First-principles data

When SrMg5P4 in P-3m1 is calculated with HSE06 hybrid DFT, the cell volume per atom is 21.2 Å3/atom.

We ran rev-vdW-DF2 on YPt in Cmcm, orthorhombic and found that its mean density of states in a window of roughly ±0.2 eV centred on E$_F$ is 0.699 states/eV per atom and its Fermi velocity averaged over the Fermi surface is 4.698 10⁵ m/s.

We ran HSE06 hybrid DFT on ScSb$_2$SeS$_3$Br in Cm, monoclinic and found that its theoretical bandgap is 1.95 eV.

When PbZn$_4$SSe$_4$ in R3m, rhombohedral is calculated with GGA-PBEsol, the theoretical lowest direct band-gap energy E$_{dir}$ is 1.034 eV.

When trigonal RbLi2ScSb2 in P-3m1 is calculated with SG4, the lowest zone-center optical phonon frequency (negative if imaginary) is 57.11 1/cm.

We ran GW (G0W0 from HSE06) on RbNaZn$_2$P$_2$ in P$\bar{3}$m1, trigonal and found that its theoretical bandgap is 1.85 eV.

When CaLaCu$_4$ in Imm2, orthorhombic (cell parameters taken from CaLaAu$_4$) is calculated with r2SCAN meta-GGA, the mean nearest-neighbour (NN) spacing is 2.786 Å and the mean Cu-site bond distance (CN = 10) is 3.092 Å.

We ran GGA-PBEsol on ScBr$_2$I in Cmcm, orthorhombic and found that its crystallographic density D$_x$ is 4.317 g/cm³, its mean nearest-neighbour (NN) spacing is 2.716 Å, its unit cell dimension a is 3.584 Å, its length of lattice vector b is 13.15 Å, its lattice parameter c is 10.82 Å and its mean Sc-site bond distance (CN = 9) is 3.086 Å.

We ran DFT-LDA on MgIn$_2$GeO$_6$ in R$\bar{3}$, rhombohedral and found that its theoretical bandgap is 1.98 eV.

We ran DFT-LDA on Pt$_5$AlGe in P4/mmm, tetragonal and found that its cell volume per atom is 15.0 Å3/atom.

When Na$_2$La$_2$Se$_3$S in Cm, monoclinic is calculated with r2SCAN+D3(BJ)-ATM, the theoretical bandgap is 2.61 eV.

We ran HSE06 hybrid DFT on LaAg$_4$ in I4/mmm, tetragonal and found that its cell volume per atom is 22.3 Å3/atom.